Computed values

Compound, Space group, System, Functional, Result
Sc36GaGe18N18, P-6m2, no spin, r2SCAN, ρ 4.81 g/cm^3; atomization energy per atom 5.56 eV atom⁻¹; density of states at the Fermi level 0.264 per eV per atom
Ba3Cu2O6, I4/mmm, -, r2SCAN, ρ 6.29 g/cm^3; energy above the lowest-energy combination of other phases 89 meV atom⁻¹; atomization energy per atom 4.70 eV atom⁻¹; density of states at the Fermi level 0.17 per eV per atom